Calculations on a free-standing 0.45 nm diameter [001] nanowire of TiSi2 in Cmcm (4 atoms per repeat, as TiSi3) with DFT (r2SCAN) (remark: partly reconstructed from the ideal cut; magnetic here, unlike the bulk, perhaps spuriously) yield an average relaxation-induced bond strain with respect to the ideal as-cut geometry of -1.9 % and a max. NW cross-sectional width (nucleus to nucleus) of 2.9 angstrom.
With DFT (r2SCAN), we obtain for a free-standing 0.93 nm diameter [001] nanowire of palladium monosilicide in Pnma (wire stoichiometry Pd₁₄Si₁₄, 28 atoms in the 1D unit cell) (remark: partly reconstructed from the ideal cut) an average relaxation-induced bond strain with respect to the ideal as-cut geometry of -1.0 % and a max. NW cross-sectional width (nucleus to nucleus) of 8.2 angstrom.
With DFT (r2SCAN), we obtain for a free-standing 0.97 nm diameter [100] nanowire of Mo₃Al in Pm-3n (wire stoichiometry Al₆Mo₁₈, 24 atoms in the 1D unit cell) (remark: magnetic here, unlike the bulk, perhaps spuriously) an average relaxation-induced bond strain with respect to the ideal as-cut geometry of -1.9 % and a max. NW cross-sectional width (nucleus to nucleus) of 8.7 angstrom.
Calculations on a free-standing 0.45 nm diameter [100] nanowire of diplatinum silicide in I4/mmm (wire stoichiometry Pt₂Si₂, 4 atoms in the 1D unit cell) with DFT (r2SCAN) yield an average relaxation-induced bond strain with respect to the ideal as-cut geometry of -4.6 % and a max. NW cross-sectional width (nucleus to nucleus) of 3.3 angstrom.